Calculated properties

With r²SCAN shifted to the HSE06 gap, we obtain for GdOCl (P4/nmm) a refractive index at long wavelengths of 1.96, an electronic permittivity of 3.85, a refractive index at 589 nm of 1.99, a birefringence at long wavelengths of 0.038, a birefringence at 589 nm of 0.040 and a Abbe number of 51.
With r²SCAN shifted to the HSE06 gap, we obtain for K<sub>3</sub>Cr<sub>11</sub>S<sub>18</sub> (C2/m) a refractive index at long wavelengths of 2.79, an electronic permittivity of 7.77, a refractive index at 589 nm of 3.18, a birefringence at long wavelengths of 0.150, a birefringence at 589 nm of 0.223 and an onset of direct absorption at 1 per μm of 2.44 eV.
With r²SCAN+rVV10 shifted to the HSE06 gap, we obtain for RbCe<sub>2</sub>SbS<sub>8</sub> (Cm) a refractive index at long wavelengths of 2.64, an electronic permittivity of 6.99, a refractive index at 589 nm of 3.42, a birefringence at long wavelengths of 0.387, a birefringence at 589 nm of 0.862 and an onset of direct absorption at 1 per μm of 1.95 eV.
With r²SCAN+rVV10 shifted to the HSE06 gap, we obtain for C<sub>10</sub>H<sub>22</sub>Cl<sub>4</sub>Cu<sub>2</sub>N<sub>2</sub> (P2<sub>1</sub>/c) a refractive index at long wavelengths of 1.68, an electronic permittivity of 2.84, a refractive index at 589 nm of 1.71, a birefringence at long wavelengths of 0.037, a birefringence at 589 nm of 0.040 and a Abbe number of 47.
With r²SCAN+rVV10 shifted to the HSE06 gap, we obtain for BaSn<sub>2</sub>GeBr<sub>8</sub> (P2/m) a refractive index at long wavelengths of 2.24, an electronic permittivity of 5.02, a refractive index at 589 nm of 2.43, a birefringence at long wavelengths of 0.062, a birefringence at 589 nm of 0.128 and an onset of direct absorption at 1 per μm of 2.83 eV.
Calculations on Pb3Mn3(TeO6)(PO4)2 (P321) with r²SCAN+U shifted to the HSE06 gap yield a refractive index at long wavelengths of 1.89, an electronic permittivity of 3.57, a refractive index at 589 nm of 1.93, a birefringence at long wavelengths of 0.004, a birefringence at 589 nm of 0.005 and a Abbe number of 32.
With r²SCAN+U shifted to the HSE06 gap, we obtain for ZnFe<sub>3</sub>O(PO<sub>4</sub>)<sub>3</sub> (P2<sub>1</sub>/m) a refractive index at long wavelengths of 1.85, an electronic permittivity of 3.41, a refractive index at 589 nm of 1.90, a birefringence at long wavelengths of 0.064, a birefringence at 589 nm of 0.075 and a Abbe number of 20.
With r²SCAN shifted to the HSE06 gap, we obtain for Li2ScSbSe4 (P2/m) a refractive index at long wavelengths of 3.10, an electronic permittivity of 9.62, a refractive index at 589 nm of 3.83, a birefringence at long wavelengths of 0.379, a birefringence at 589 nm of 1.025 and an onset of direct absorption at 1 per μm of 2.15 eV.
Calculations on LaCeH<sub>2</sub>Se<sub>2</sub> (P-6m2) with r²SCAN shifted to the HSE06 gap yield a refractive index at long wavelengths of 2.44, an electronic permittivity of 5.93, a refractive index at 589 nm of 2.54, a birefringence at long wavelengths of 0.025, a birefringence at 589 nm of 0.043 and an onset of direct absorption at 1 per μm of 2.79 eV.
Calculations on Ag<sub>2</sub>Cu<sub>2</sub>NpS<sub>4</sub> (C2/m) with r²SCAN shifted to the HSE06 gap yield a refractive index at long wavelengths of 2.96, an electronic permittivity of 8.75, a refractive index at 589 nm of 3.45, a birefringence at long wavelengths of 0.282, a birefringence at 589 nm of 0.440 and an onset of direct absorption at 1 per μm of 1.70 eV.
Calculations on C<sub>12</sub>H<sub>12</sub>EuNaO<sub>12</sub> (C222<sub>1</sub>) with r²SCAN+rVV10 shifted to the HSE06 gap yield a refractive index at long wavelengths of 1.65, an electronic permittivity of 2.71, a refractive index at 589 nm of 1.69, a birefringence at long wavelengths of 0.183, a birefringence at 589 nm of 0.210 and an onset of direct absorption at 1 per μm of 2.54 eV.
Calculations on CsRbRu2O8 (C2/m) with r²SCAN shifted to the HSE06 gap yield a refractive index at long wavelengths of 2.06, an electronic permittivity of 4.26, a refractive index at 589 nm of 1.68, a birefringence at long wavelengths of 0.146, a birefringence at 589 nm of 0.319 and an onset of direct absorption at 1 per μm of 1.57 eV.
Calculations on Rb2LiCuCl6 (Fm-3m) with r²SCAN shifted to the HSE06 gap yield a refractive index at long wavelengths of 2.23, an electronic permittivity of 4.99, a refractive index at 589 nm of 2.10, an onset of direct absorption at 1 per μm of 1.52 eV, a theoretical onset above band gap of 0.27 eV and an onset of direct absorption at 10 per μm of 1.71 eV.
Calculations on CuCrHfS4 (P2/m) with r²SCAN shifted to the HSE06 gap yield a refractive index at long wavelengths of 3.33, an electronic permittivity of 11.1, a refractive index at 589 nm of 3.81, a birefringence at long wavelengths of 0.459, a birefringence at 589 nm of 1.188 and an onset of direct absorption at 1 per μm of 1.12 eV.
Calculations on (NH<sub>4</sub>)<sub>2</sub>C<sub>4</sub>O<sub>4</sub> (P2<sub>1</sub>/c) with r²SCAN+rVV10 shifted to the HSE06 gap yield a refractive index at long wavelengths of 1.76, an electronic permittivity of 3.09, a refractive index at 589 nm of 1.81, a birefringence at long wavelengths of 0.400, a birefringence at 589 nm of 0.457 and a Abbe number of 19.
With r²SCAN+rVV10 shifted to the HSE06 gap, we obtain for Y(OH)2Cl (P21/m) a refractive index at long wavelengths of 1.80, an electronic permittivity of 3.25, a refractive index at 589 nm of 1.83, a birefringence at long wavelengths of 0.056, a birefringence at 589 nm of 0.058 and a Abbe number of 53.